Computed values

At the r2SCAN molecular dynamics level, the recoil ejection of H2O from the surface of amorphous SiO2 bearing OH, reconstructed and then loaded with 4.1 HF per square nanometre (H2O kicked as a whole along the outward surface normal, no covalent bonds to the surface, H outermost, 1.45 nm² cell, 0 K) (remark: not checked against measurements; may be off, as the trajectory didn't conserve energy well; a learned potential made the glass; the threshold for a recoil of one of its atoms alone could be quite different) shows a threshold recoil energy of 1.04 eV and a ratio of the threshold recoil energy to the frozen-atom removal energy of 1.29.